Computed values

| Formula | Case | Method | Remark | ¹⁷⁷Hf Fermi contact hyperfine interaction [MHz] | Dipolar ¹⁷⁷Hf hyperfine coupling constant T (A∥ = a_iso + 2T) [MHz] |
|---|---|---|---|---|---|
| baddeleyite-type HfO₂ | Mg substituting for Hf next to Cu in an interstitial position, charge 0, spin 1/2, about C1 symmetry, nucleus: Hf with 7 O at 2.00 to 2.28 Å, 3.77 Å from the atom with the most spin | r2SCAN on HSE06 geometries | hardly checked against measurements for such a metal; the isotropic part lacks core polarization | 3.92 | 0.87 |